Calculated properties

Q: What does r2SCAN give for Sn substituting for Si in BaCuAlSi2 (I-4m2) (1 in 10)?
A: The density of states within about 0.4 eV of the Fermi level is 0.235 states/eV per atom.